First-principles data

Within ωB97M-V/SMD//B3LYP-D4 with no outer waters, [MoO(C₃H₂O₄)(OH)(H₂O)₂]⁰(aq) (distorted octahedral, doublet, ligand bound by 2 carboxyl O; ligand, in any protonation state: malonate) is found to have an orbital energy of the HOMO of -9.405 eV, a lowest unoccupied molecular orbital (LUMO) energy (state may be diffuse) of -0.506 eV, a solvation free energy (continuum model) of -183.6 kJ/mol and a dipole moment of 13.90 D. Within r2SCAN+rVV10//rev-vdW-DF2, SiI₂CH₃/HfSi(210) (Si termination, lattice parameters b < c < a) (remark: the same calculation in rev-vdW-DF2 missed its lab check) is found to have a formation energy ΔEf with respect to gaseous CH₄, SiH₄, HI and H₂ of -3.46 eV. gaseous NiMe2(cod) (name: (1,5-cyclooctadiene)dimethylnickel) was studied in ωB97X-D3(BJ), where its min. Ni-C distance (centre to ligand) equals 1.925 Å, its maximum centre-to-ligand Ni–C distance equals 2.205 Å, its ∠C–Ni–C equals 84 ° and its C-Ni-cod angle equals 138 degrees. Within PBEsol, CsCl-prototype IrAl as a perfect lattice (pulled normal to (112) at 0 K with the lateral lattice held and no shear, in its smallest cell, which allows no slip, tension positive) is found to have a σnn(ε = 18%) of 32.2 GPa, a σnn(ε = 21%) of 33.5 GPa, a σnn(ε = 24%) of 34.1 GPa, a σnn(ε = 27%) of 34.4 GPa, a σnn(ε = 30%) of 34.4 GPa and a σnn(ε = 30.75%) of 34.4 GPa.